First-principles data

| crystal | symmetry | case | functional | remark | result |
|---|---|---|---|---|---|
| PdAuO₂ | P6₃/mmc, No. 194 | Cu(Au) defect, on 1 of 8 sublattice sites | TM | doubtful: it includes the strain energy of another functional's geometry | energy of substitution -0.40 eV |
| (112̄0)-oriented Ca₃InO surface | P6₃/mmc, No. 194 | film 13.7 angstroms in thickness | DFT (r2SCAN) | - | average distance from each atom to its closest neighbor 2.554 Å; height difference between the highest and lowest nuclei in the film 13.56 Å; min. internuclear distance 2.322 Å |
| SnPt₃S₈ | P2/m, No. 10 | 2D form, thickness of 3 layers | DFT (r2SCAN) | - | electron affinity 4.80 eV |
| Nb₃Mo₉Al₄ | P4̄m2, No. 115 | V(Mo)[0] defect (site 3 of 3), 32-atom supercell | WC | - | DOS within ~0.4 eV of E_F 0.700 states/eV per atom |
| C15 TaCr₂ | - | Cd(Cr) defect, on 1 of 16 sublattice sites | DFT (r2SCAN) | - | unit-cell parameter a 6.938 Å; average distance from the impurity site to the 6 nearest atoms 2.604 Å; relative change in volume per atom 2.420 % |
| (110)-oriented MgPt₂Al surface | P4/mmm, No. 123 | film 10.2 angstroms in thickness | DFT (r2SCAN) | - | work function Φ 4.51 eV |
| CoAg₃Cu₂ | P3m1, No. 156 | - | PET-OMat-S (machine-learned potential) | - | enthalpy of formation 0.20 eV/atom |
| γ-MoC | P-6m2 | Sn substituting for Mo, 1 in 18 | DFT (PBEsol) | - | DOS within ~0.4 eV of E_F 0.294 states/eV per atom |
| Mg4AgCu | I422 | (100) surface, 16.2 Å film | r2SCAN+rVV10 | - | DOS within ~0.2 eV of E_F 0.375 states/eV per atom |
| Mg₂SeI₂ | P3̄m1, No. 164 | 2D form, thickness of 3 layers | optB86b-vdW | - | energy of cleavage 0.27 J m-2 |
| NaLi₄NBr₂ | R3̄m, No. 166 | - | DFT (PBEsol) | - | V/N 16.3 A^3/atom |
| (110)-oriented Ir₅CoAl₄ surface | P4/mmm, No. 123 | film 8.4 angstroms in thickness | PET-OMat-S (machine-learned potential) | - | surface energy σ 1.94 J m-2 |